Calculated properties

## rutile-type ZrO2 (P42/mnm), +3.6% biaxial strain in the (001) plane
PET-MAD-S 1.6 (machine-learned potential) results
energy relative to the unstrained cell: 31.86 meV/atom
mean in-plane stress, positive in tension: 10.57 GPa

## LuBi2O4Cl (P4/mmm, no. 123), (001) plane strained biaxially by -1.5%
DFT-PBE results
strain normal to the (001) plane: 1.014 %

## TiAsCl (P3m1), +3% biaxial strain in the (0001) plane
optB88-vdW results
volume: 22.9 Å³/atom

## Ir2PtNiSi4 (Pm, no. 6), (001) plane strained biaxially by -2%
PET-OMat-S (machine-learned potential) results
volume: 14.0 Å³/atom